formula & symmetry & functional & result & experiment \\
\hline
ordered KBa$_{0.5}$Sr$_{0.5}$As & #11 & r2SCAN+rVV10 & ρ$_{calc}$ 3.60 g cm⁻³; E$_{hull}$ (compound itself excluded from the hull) 11 meV/atom; cohesion energy 3.03 eV atom⁻¹ & - \\
KNa$_{2}$BN$_{2}$ & #139 & DFT-PBE & ρ$_{calc}$ 2.19 g cm⁻³; E$_{hull}$ (compound itself excluded from the hull) -19 meV/atom; cohesion energy 3.81 eV atom⁻¹ & - \\
NaSrSb & P-62m & r2SCAN+rVV10 & ρ$_{calc}$ 4.09 g cm⁻³; E$_{hull}$ (compound itself excluded from the hull) -79 meV/atom; cohesion energy 2.99 eV atom⁻¹ & - \\
AcAsTe & #62 & DFT-r2SCAN & ρ$_{calc}$ 7.53 g cm⁻³; E$_{hull}$ (compound itself excluded from the hull) -17 meV/atom; cohesion energy 4.38 eV atom⁻¹ & - \\
Rb$_{2}$KScF$_{6}$ & #146 & DFT-r2SCAN & ρ$_{calc}$ 3.23 g cm⁻³; cohesion energy 4.69 eV atom⁻¹ & - \\
Na2Ti3O7 & P21/m & r2SCAN+rVV10 & ρ$_{calc}$ 3.50 g cm⁻³; E$_{hull}$ (compound itself excluded from the hull) 15 meV/atom; cohesion energy 6.14 eV atom⁻¹ & density 3.507 g/cm³ \\
CsV$_{2}$F$_{6}$ & #74 & r2SCAN+U & ρ$_{calc}$ 4.00 g cm⁻³; density of states at the Fermi level 0.181 per eV per atom & - \\
NaCd$_{4}$As$_{3}$ & #166 & DFT-PBE & ρ$_{calc}$ 5.71 g cm⁻³; E$_{hull}$ (compound itself excluded from the hull) -7 meV/atom; cohesion energy 1.84 eV atom⁻¹; density of states at the Fermi level 0.03 per eV per atom & - \\
CoPd$_{3}$Pt$_{2}$ & #189 & DFT-r2SCAN & ρ$_{calc}$ 14.55 g cm⁻³; E$_{hull}$ (compound itself excluded from the hull) 84 meV/atom; cohesion energy 4.74 eV atom⁻¹; density of states at the Fermi level 1.03 per eV per atom & - \\
arsenic & #164 & r2SCAN+rVV10 & ρ$_{calc}$ 5.22 g cm⁻³; E$_{hull}$ (compound itself excluded from the hull) 216 meV/atom; cohesion energy 2.85 eV atom⁻¹; density of states at the Fermi level 0.70 per eV per atom & As (R-3m): cohesive energy 290 kJ/mol (standard atomization enthalpy); As (grey, trigonal, R-3m): density 5.73 g/cm³ (298 K) \\
PH2Cl2 & P1 & r2SCAN+D4 & ρ$_{calc}$ 1.78 g cm⁻³; E$_{hull}$ (compound itself excluded from the hull) 63 meV/atom & - \\
ThCuPO & #129 & DFT-r2SCAN & ρ$_{calc}$ 9.04 g cm⁻³; E$_{hull}$ (compound itself excluded from the hull) -47 meV/atom; cohesion energy 6.20 eV atom⁻¹; density of states at the Fermi level 0.03 per eV per atom & - \\
SrHg$_{3}$ & #194 & r2SCAN+rVV10 & ρ$_{calc}$ 10.86 g cm⁻³; E$_{hull}$ (compound itself excluded from the hull) -11 meV/atom; cohesion energy 1.52 eV atom⁻¹; density of states at the Fermi level 0.50 per eV per atom & - \\
CsGaS$_{2}$ & #70 & DFT-PBE & ρ$_{calc}$ 3.34 g cm⁻³; E$_{hull}$ (compound itself excluded from the hull) -60 meV/atom; cohesion energy 3.44 eV atom⁻¹ & - \\
Li2SrGe2 & I4/mmm & DFT-r2SCAN & ρ$_{calc}$ 3.75 g cm⁻³; E$_{hull}$ (compound itself excluded from the hull) 29 meV/atom; cohesion energy 3.05 eV atom⁻¹; density of states at the Fermi level 0.34 per eV per atom & - \\
Li$_{3}$Mo$_{2}$N$_{4}$ & #166 & DFT-r2SCAN & ρ$_{calc}$ 5.46 g cm⁻³; cohesion energy 4.66 eV atom⁻¹; density of states at the Fermi level 0.20 per eV per atom & - \\